* Cu at the Σ5 (210)[001] symmetric tilt grain boundary in fcc Rh, substituting for Rh 1.1 Å from the boundary plane, one solute atom per 0.81 nm²: r²SCAN (remark: this method missed its lab check) solute segregation energy, referenced to a substitutional site in bulk Rh (negative values favour segregation) -0.21 eV
* Ti at the Rh(111)/β-Si3N4(0001) coincidence interface, on the most loosely packed Rh site, 1.56 nm²/solute, 25:3 matched surface cells, rotated 30°, Si3N4 strained by 2%/2%: r²SCAN (remark: not checked against measurements; an idealized interface, with no sites tried inside the Si3N4; the solute relaxes over 1 Å off that site) solute segregation energy, referenced to a substitutional site in bulk Rh (negative values favour segregation) -0.08 eV
* Cu at the coincidence interface of Rh(111) with Ti-terminated TiN(111), one solute atom per 1.00 nm², matched at 16:13 surface cells, rotated by 13.9°, TiN strained by -0.4% and -0.4%: RPBE (remark: not checked against measurements; an idealized interface, with no sites tried inside the TiN) solute segregation energy to the lowest-energy site from a substitutional site in bulk Rh (negative if bound) -0.17 eV
* Cu at the Rh/SiO2 coincidence phase boundary, (111) plane of Rh against the O-terminated (0001) plane of α-quartz SiO2, one solute atom per 0.81 nm², with SiO2 strained -1.5% and -1.5% to fit a 13:4 surface-cell match at 13.9° rotation: RPBE (remark: not checked against measurements; an idealized interface, with no sites tried inside the SiO2) solute segregation energy to the lowest-energy site from a substitutional site in bulk Rh (negative if bound) -0.63 eV
* Ti at the coincidence interface of Rh(111) with Si-terminated 3C-SiC(111), substituting for Rh 1.0 Å from the interface plane, one solute atom per 0.75 nm², matched at 4:3 surface cells, rotated by 30°, SiC strained by 0.7% and 0.7%: r²SCAN (remark: not checked against measurements; an idealized interface, with no sites tried inside the SiC) solute segregation energy, referenced to a substitutional site in bulk Rh (negative values favour segregation) -0.02 eV
* F at the coincidence interface of Rh(111) with bcc Ta(110), one solute atom per 0.75 nm², with Ta strained -0.4% and -2.4% to fit a 6:5 surface-cell match at 19.5° rotation: r²SCAN (remark: not checked against measurements; an idealized interface, with no sites tried inside the Ta) solute segregation energy to the lowest-energy site from a substitutional site in bulk Rh (negative if bound) -2.45 eV
* sulfur at the coincidence-lattice interface of rhodium (111) with the aluminum-terminated (0001) face of α-phase Al2O3, on the most loosely packed Rh site, 0.75 nm²/solute, 3:1 matched surface cells, rotated 30°, Al2O3 strained by -2.2%/-2.2%: r²SCAN (remark: not checked against measurements; an idealized interface, with no sites tried inside the Al2O3; the cell's two interfaces act on each other across the thin layer; the host has moments that may be an artifact) solute segregation energy, referenced to a substitutional site in bulk Rh (negative values favour segregation) -0.12 eV
* Cl at the coincidence interface of Rh(111) with Ti(0001), one solute atom per 1.00 nm², matched at 16:13 surface cells, rotated by 13.9°, Ti strained by 1.6% and 1.6%: r²SCAN (remark: not checked against measurements; an idealized interface, with no sites tried inside the Ti; a lower, rearranged form isn't counted) solute segregation energy to the lowest-energy site from a substitutional site in bulk Rh (negative if bound) -0.84 eV